DFT results

ordered HgS₀.₅Se₀.₅ in No. 31; r2SCAN (remark: without LO-TO splitting); highest optical phonon frequency at Γ: 254 cm-1
Sb4Se3 in R-3m, at 3 GPa; optPBE-vdW (remark: without LO-TO splitting); highest optical phonon frequency at Γ: 191 cm-1
Ga₅PdLa in No. 123; PBEsol (remark: without LO-TO splitting); highest optical phonon frequency at Γ: 214 cm-1
SnGaMg₅ in No. 123; HSE06 (remark: without LO-TO splitting); highest optical phonon frequency at Γ: 272 cm-1
Si in No. 12, uniaxial [100] strain of +1%; PBEsol (remark: without LO-TO splitting); highest optical phonon frequency at Γ: 531 cm-1 [measured: unstrained Si (diamond, Fd-3m): highest zone-centre phonon 519.5 cm⁻¹ (Raman)]
TaW3Mo4 in Pmmm; PBEsol (remark: without LO-TO splitting); highest optical phonon frequency at Γ: 269 cm-1
ScI₃ in No. 148, (0001) in-plane biaxial strain of +3%; PET-OMat-S+D3(BJ) (machine-learned potential) (remark: without LO-TO splitting); highest optical phonon frequency at Γ: 241 cm-1
TlRbSe in No. 160; PET-OMAD-S (machine-learned potential) (remark: without LO-TO splitting); highest optical phonon frequency at Γ: 125 cm-1